Computed values

amorphous In-Ga-Zn oxide (In:Ga:Zn = 3:1:2), Zn atom (bonded to 4 O at 1.87 to 2.04 Å), defect-free, quenched sample 5 by HSE06 on r2SCAN geometries (remark: such values missed their lab check; a learned potential made the glass) => ⁶⁷Zn quadrupole coupling constant (C_Q) 24.4 MHz
amorphous ternary oxide containing gallium and zinc in a mole ratio of 1 to 2, Zn atom (bonded to 4 O at 1.94 to 1.98 Å), pristine structure from quench run 2 by LAK on r2SCAN geometries (remark: such values missed their lab check; a learned potential made the glass) => ⁶⁷Zn quadrupole coupling constant (C_Q) -22.2 MHz
a-InGaZnO (In:Ga:Zn = 5:1:6), Zn atom (bonded to 4 O; 3.66 Å from the defect) at interstitial H (charge -1; as H on metal; nearest metals In at 2.1 Å, In at 2.2 Å, In at 2.2 Å, In at 2.9 Å and Zn at 2.9 Å) by LAK on r2SCAN geometries (remark: such values missed their lab check; a learned potential made the glass; usually not the lowest form at this charge) => ⁶⁷Zn quadrupole coupling constant (C_Q) -13.5 MHz
amorphous ternary oxide containing gallium and zinc in a mole ratio of 1 to 5, Zn atom (bonded to 4 O at 1.85 to 2.03 Å), pristine structure from quench run 1 by HSE06 on r2SCAN geometries (remark: such values missed their lab check; a learned potential made the glass) => ⁶⁷Zn quadrupole coupling constant (C_Q) -25.0 MHz
amorphous InGaZnO4 (cooled at 3 K/ps), Zn atom (bonded to 4 O at 1.94 to 2.06 Å), defect-free, quenched sample 3 by HSE06 on r2SCAN geometries (remark: such values missed their lab check; a learned potential made the glass) => ⁶⁷Zn quadrupole coupling constant (C_Q) -15.4 MHz
a-InGaZnO (In:Ga:Zn = 1:3:2), Zn atom (bonded to 4 O; 3.77 Å from the defect) at an O vacancy (charge 0; the missing O was bonded to 3 Ga; nearest metals Ga at 1.4 Å, Ga at 1.7 Å, Ga at 2.1 Å, Ga at 3.5 Å and Ga at 3.5 Å) by DFT-r2SCAN (remark: such values missed their lab check; a learned potential made the glass) => ⁶⁷Zn quadrupole coupling constant (C_Q) 27.6 MHz, quadrupolar asymmetry 0.73
a-InGaZnO (In:Ga:Zn = 1:1:2), Zn atom (bonded to 6 O; 3.91 Å from the defect) at an O vacancy holding one H (charge -1; as H on metal; the missing O was bonded to 1 In and 2 Zn; nearest metals Zn at 1.6 Å, Zn at 1.9 Å, In at 2.0 Å, Zn at 3.0 Å and Zn at 3.1 Å) by HSE06 on r2SCAN geometries (remark: such values missed their lab check; a learned potential made the glass; it may ionize in a larger cell; metals trap two of the electrons, and in HSE06 such forms are almost never as stable as charge +1) => ⁶⁷Zn quadrupole coupling constant (C_Q) -16.9 MHz
a-InGaZnO (In:Ga:Zn = 4:2:3), Zn atom (bonded to 4 O at 1.93 to 1.99 Å), pristine structure from quench run 4 by DFT-r2SCAN (remark: such values missed their lab check; a learned potential made the glass) => ⁶⁷Zn quadrupole coupling constant (C_Q) 19.8 MHz, quadrupolar asymmetry 0.26
amorphous Ga-Zn oxide (Ga:Zn = 2:1), Zn atom (bonded to 4 O; 3.23 Å from the defect) at an O vacancy holding one H (charge -1; as H on metal; the missing O was bonded to 2 Ga and 1 Zn; nearest metals Ga at 1.4 Å, Zn at 1.5 Å, Ga at 2.1 Å, Zn at 3.1 Å and Ga at 3.3 Å) by LAK on r2SCAN geometries (remark: such values missed their lab check; a learned potential made the glass; metals trap two of the electrons, and in HSE06 such forms are almost never as stable as charge +1) => ⁶⁷Zn quadrupole coupling constant (C_Q) 25.2 MHz
amorphous In-Zn oxide (In:Zn = 1:1), Zn atom (bonded to 4 O at 1.93 to 1.98 Å), defect-free, quenched sample 4 by LAK on r2SCAN geometries (remark: such values missed their lab check; a learned potential made the glass) => ⁶⁷Zn quadrupole coupling constant (C_Q) 18.3 MHz
amorphous In-Ga-Zn oxide (In:Ga:Zn = 2:2:1), Zn atom (bonded to 4 O; 3.29 Å from the defect) at interstitial H (charge -1; as H on metal; nearest metals Ga at 1.6 Å, In at 2.5 Å, Zn at 3.3 Å, Zn at 3.3 Å and In at 3.3 Å) by HSE06 on r2SCAN geometries (remark: such values missed their lab check; a learned potential made the glass; usually not the lowest form at this charge) => ⁶⁷Zn quadrupole coupling constant (C_Q) 28.7 MHz
amorphous In-Zn oxide (In:Zn = 1:3), Zn atom (bonded to 3 O; to 4 O without the defect; 1.34 Å from the defect) at an O vacancy holding one H (charge -1; as H on metal; the missing O was bonded to 4 Zn; nearest metals Zn at 1.3 Å, Zn at 1.7 Å, Zn at 1.7 Å, Zn at 2.8 Å and In at 3.3 Å) by DFT-r2SCAN (remark: such values missed their lab check; a learned potential made the glass; it may ionize in a larger cell; metals trap two of the electrons, and in HSE06 such forms are almost never as stable as charge +1; includes a lasting rearrangement of the glass) => ⁶⁷Zn quadrupole coupling constant (C_Q) 30.8 MHz, quadrupolar asymmetry 0.16
amorphous In-Zn oxide (In:Zn = 2:1), Zn atom (bonded to 4 O; 4.00 Å from the defect) at an O vacancy (charge +2; the missing O was bonded to 3 In and 1 Zn; nearest metals Zn at 1.9 Å, In at 2.3 Å, In at 2.6 Å, In at 2.7 Å and In at 3.2 Å) by HSE06 on r2SCAN geometries (remark: such values missed their lab check; a learned potential made the glass) => ⁶⁷Zn quadrupole coupling constant (C_Q) 30.3 MHz
a-InGaZnO (In:Ga:Zn = 1:3:6), Zn atom (bonded to 4 O; 3.31 Å from the defect) at an O vacancy (charge +2; the missing O was bonded to 1 In and 3 Zn; nearest metals Zn at 2.2 Å, In at 2.4 Å, Zn at 2.8 Å, Ga at 3.0 Å and Zn at 3.0 Å) by HSE06 on r2SCAN geometries (remark: such values missed their lab check; a learned potential made the glass) => ⁶⁷Zn quadrupole coupling constant (C_Q) -23.6 MHz
a-InGaZnO (In:Ga:Zn = 2:1:2), Zn atom (bonded to 4 O; 3.67 Å from the defect) at an O vacancy holding one H (charge +1; as H on metal; the missing O was bonded to 2 In and 2 Zn; nearest metals Zn at 1.8 Å, Zn at 1.9 Å, In at 2.2 Å, In at 2.6 Å and Ga at 3.4 Å) by LAK on r2SCAN geometries (remark: such values missed their lab check; a learned potential made the glass) => ⁶⁷Zn quadrupole coupling constant (C_Q) 31.0 MHz
a-InGaZnO (In:Ga:Zn = 2:1:1), Zn atom (bonded to 3 O at 1.84 to 1.96 Å), pristine structure from quench run 6 by LAK on r2SCAN geometries (remark: such values missed their lab check; a learned potential made the glass) => ⁶⁷Zn quadrupole coupling constant (C_Q) 54.0 MHz